First-principles data

C, two-dimensional structure, -1.2% equibiaxial in-plane strain by GGA-PBE → mean nearest-neighbor separation 1.407 Å, z_max − z_min of the atomic positions 0.000 Å, minimum first-shell distance around C 1.407 Å, distance from C to its farthest first-shell neighbor 1.407 Å
MnPS3 (No. 12), ε_biax = +2% in the (001) plane, all other strains zero by rev-vdW-DF2 → mean nearest-neighbor separation 2.163 Å, minimum first-shell distance around P 2.053 Å, distance from P to its farthest first-shell neighbor 2.203 Å
ordered Sn0.75Ge0.25O2 (No. 65), uniaxial ε_[010] = +2%, ε⊥ = 0 by GGA-PBEsol → mean nearest-neighbor separation 1.981 Å, minimum first-shell distance around Sn 2.036 Å, distance from Sn to its farthest first-shell neighbor 2.120 Å
CaAl2HfO6 (No. 123), in the unit cell of SrAl2HfO6 by GGA-PBEsol → mean nearest-neighbor separation 1.975 Å, mean bond length between the Ca site and its 12 nearest neighbours 2.710 Å
SrNbO3 (No. 221), in the unit cell of SrTiO3 by DFT-LDA → mean nearest-neighbor separation 2.091 Å, mean bond length between the Nb site and its 6 nearest neighbours 1.931 Å
SnGe3S4 (Pm), +1% uniaxial strain along [100], other dimensions held by GGA-PBEsol → mean nearest-neighbor separation 2.553 Å, minimum first-shell distance around Ge 2.502 Å, distance from Ge to its farthest first-shell neighbor 3.025 Å
Cd2AsCl (No. 160), ε_biax = +2.4% in the (0001) plane, all other strains zero by GGA-PBEsol → mean nearest-neighbor separation 2.628 Å, minimum first-shell distance around Cl 2.822 Å, distance from Cl to its farthest first-shell neighbor 3.026 Å
BiSbS3, sheet, on the lattice of BiSbSe3 by GGA-PBE → mean nearest-neighbor separation 2.786 Å, z_max − z_min of the atomic positions 6.330 Å, mean distance between the S site and its first-shell neighbors 2.866 Å
TiB (No. 62), strained +2.25% in shear between [001] and [010] by GGA-PBEsol → mean nearest-neighbor separation 2.057 Å, minimum first-shell distance around B 1.792 Å, distance from B to its farthest first-shell neighbor 1.818 Å
rutile FeF2 (No. 136), in the unit cell of CoF2 by GGA-PBE → mean nearest-neighbor separation 1.982 Å, mean bond length between the Fe site and its 6 nearest neighbours 2.064 Å
In5GaAs6 (Cm), +3% shear strain between [001] and [010] by GGA-PBE → mean nearest-neighbor separation 2.597 Å, minimum first-shell distance around In 2.642 Å, distance from In to its farthest first-shell neighbor 2.703 Å
In5Au2Sb7 (R3m), on the lattice of In5Ga2Sb7 by GGA-PBEsol → mean nearest-neighbor separation 2.762 Å, mean bond length between the Au site and its 4 nearest neighbours 2.680 Å
NiFe (No. 12), uniaxial ε_[010] = +3%, ε⊥ = 0 by GGA-PBE → mean nearest-neighbor separation 2.519 Å, minimum first-shell distance around Fe 2.512 Å, distance from Fe to its farthest first-shell neighbor 2.584 Å
TaSnTe4, two-dimensional structure, +3% equibiaxial in-plane strain by GGA-PBEsol → mean nearest-neighbor separation 2.818 Å, z_max − z_min of the atomic positions 3.366 Å, minimum first-shell distance around Sn 2.993 Å, distance from Sn to its farthest first-shell neighbor 3.063 Å
AlN (P63/mmc), +1.5% uniaxial strain along [11-20], other dimensions held by GGA-PBEsol → mean nearest-neighbor separation 2.037 Å, minimum first-shell distance around N 2.037 Å, distance from N to its farthest first-shell neighbor 2.057 Å
In2NP (No. 115), in the unit cell of In2NAs by GGA-PBEsol → mean nearest-neighbor separation 2.337 Å, mean bond length between the P site and its 4 nearest neighbours 2.531 Å